Simulation summary

We ran PBEsol on rocksalt rubidium fluoride(001) surface (space group Fm3̄m, No. 225) (film thickness 14.0 Å) and found that its average nearest-neighbor distance is 2.774 Å, its geometric slab thickness excluding atomic radii is 11.21 Å and its smallest interatomic separation is 2.754 Å.
When zincblende gallium bismide(110) surface (film thickness 9.0 Å) is calculated with PBEsol, the average nearest-neighbor distance is 2.730 Å, the geometric slab thickness excluding atomic radii is 7.339 Å and the smallest interatomic separation is 2.720 Å.
We ran LDA on the (112̄0) facet of barium silicide (BaSi₂) (space group P6/mmm, No. 191) (film thickness 4.1 Å) and found that its average nearest-neighbor distance is 2.664 Å, its geometric slab thickness excluding atomic radii is 2.443 Å and its smallest interatomic separation is 2.270 Å.
When the (110) surface of NiAl4 (space group I4/m) (4.3 Å film) is calculated with PBEsol, the average nearest-neighbor distance is 2.518 Å, the geometric slab thickness excluding atomic radii is 2.961 Å and the smallest interatomic separation is 2.492 Å.
We ran PBE on a (110) surface slab of disodium telluride (Na₂Te) (thickness ~8 Å, Li replacing the outermost Na atoms) and found that its average nearest-neighbor distance is 3.001 Å, its z_max − z_min of the atomic positions is 4.895 Å and its substituent–host nearest-neighbor distance in the film is 3.003 Å.
We ran PBE on FeNiB₂(010) surface (space group Pmn2₁, No. 31) (film thickness 15.6 Å) (remark: doubtful) and found that its average nearest-neighbor distance is 1.953 Å, its geometric slab thickness excluding atomic radii is 14.46 Å and its smallest interatomic separation is 1.799 Å.
When Hf₂Zr₂CN₃(112̄0) surface (space group R3m, No. 160) (film thickness 8.1 Å) is calculated with PBEsol, the average nearest-neighbor distance is 2.170 Å, the geometric slab thickness excluding atomic radii is 6.474 Å and the smallest interatomic separation is 2.101 Å.
When InGa₂As₂Sb(112̄0) surface (space group P3m1, No. 156) (film thickness 8.4 Å) is calculated with PBEsol, the average nearest-neighbor distance is 2.515 Å, the geometric slab thickness excluding atomic radii is 7.116 Å and the smallest interatomic separation is 2.446 Å.
When MgZnO₂(101̄0) surface (space group R3̄m, No. 166) (film thickness 4.4 Å) is calculated with PBE, the average nearest-neighbor distance is 1.909 Å, the geometric slab thickness excluding atomic radii is 4.528 Å and the smallest interatomic separation is 1.778 Å.
When B1 indium mononitride(001) surface (film thickness 9.3 Å) is calculated with r²SCAN, the average nearest-neighbor distance is 2.316 Å, the geometric slab thickness excluding atomic radii is 6.977 Å and the smallest interatomic separation is 2.313 Å.
When the (010) surface of Co2Ag2Al3 (space group Cm) (7.1 Å film) is calculated with PBE, the average nearest-neighbor distance is 2.454 Å, the geometric slab thickness excluding atomic radii is 6.198 Å and the smallest interatomic separation is 2.258 Å.
We ran PBEsol on LiGaGe(112̄0) surface (space group P6₃mc, No. 186) (film thickness 10.5 Å) and found that its average nearest-neighbor distance is 2.578 Å, its geometric slab thickness excluding atomic radii is 8.832 Å and its smallest interatomic separation is 2.489 Å.
When a (110) film of ScInN2 (about 9 Å thick ({100} on the underlying cubic axes), with Ga for the outermost Sc) is calculated with PBEsol, the average nearest-neighbor distance is 2.187 Å, the z_max − z_min of the atomic positions is 6.974 Å and the substituent–host nearest-neighbor distance in the film is 2.025 Å.
We ran PBEsol on a (001) surface slab of nickel monosilicide (NiSi) (thickness ~8 Å, Pt replacing the outermost Ni atoms) and found that its average nearest-neighbor distance is 2.287 Å, its z_max − z_min of the atomic positions is 7.530 Å and its substituent–host nearest-neighbor distance in the film is 2.387 Å.
We ran PBE on thortveitite-type indium digermanate(110) surface (film thickness 10.6 Å) and found that its average nearest-neighbor distance is 1.856 Å, its geometric slab thickness excluding atomic radii is 9.927 Å and its smallest interatomic separation is 1.772 Å.
When the (11-20) surface of InAlSbAs (space group P3m1) (19.7 Å film) is calculated with PBE, the average nearest-neighbor distance is 2.575 Å, the geometric slab thickness excluding atomic radii is 18.07 Å and the smallest interatomic separation is 2.427 Å.
When a 2D sheet of manganese disulphide (MnS₂) (space group P1̄, No. 2) (2-layer slab) is calculated with PBE+D3(BJ) (remark: doubtful), the average nearest-neighbor distance is 2.214 Å, the z_max − z_min of the atomic positions is 9.041 Å and the mean layer spacing is 5.809 Å.
We ran PBEsol on rocksalt nickelous oxide(001) surface (film thickness 12.3 Å) (remark: doubtful) and found that its average nearest-neighbor distance is 1.972 Å, its geometric slab thickness excluding atomic radii is 10.45 Å and its smallest interatomic separation is 1.924 Å.
We ran PBEsol on Pb₅S₃SeTe(112̄0) surface (space group R3m, No. 160) (film thickness 6.4 Å) and found that its average nearest-neighbor distance is 2.715 Å, its geometric slab thickness excluding atomic radii is 4.626 Å and its smallest interatomic separation is 2.519 Å.
We ran r²SCAN on the (110) surface of chalcopyrite CuGaS2 (space group I-42d) (7.5 Å film) and found that its average nearest-neighbor distance is 2.231 Å and its geometric slab thickness excluding atomic radii is 6.296 Å.
We ran PBEsol on TaNbN(112̄0) surface (space group P3m1, No. 156) (film thickness 4.6 Å) and found that its average nearest-neighbor distance is 2.054 Å, its geometric slab thickness excluding atomic radii is 2.987 Å and its smallest interatomic separation is 1.998 Å.
When a 2D sheet of ZrSeTe (space group P3m1, No. 156) (3-layer slab) is calculated with PBE+D3(BJ), the average nearest-neighbor distance is 2.747 Å, the z_max − z_min of the atomic positions is 16.12 Å and the mean layer spacing is 6.347 Å.
We ran PBE on RhAuPb₄(100) surface (space group I422, No. 97) (film thickness 10.7 Å) and found that its average nearest-neighbor distance is 2.864 Å, its geometric slab thickness excluding atomic radii is 9.382 Å and its smallest interatomic separation is 2.744 Å.
We ran r²SCAN on the (110) surface of InAl2N3 (space group Cmc21) (14.7 Å film) and found that its average nearest-neighbor distance is 1.908 Å, its geometric slab thickness excluding atomic radii is 12.93 Å and its smallest interatomic separation is 1.787 Å.